- AlInSn2Sr2 [P6_3mc, no. 186]: WC (remark: doubtful: it includes the strain energy of another functional's geometry) energy of mixing ΔE_mix (reference states: SrInSn and SrAlSn, both in space group P63/mmc) 7.27 meV atom⁻¹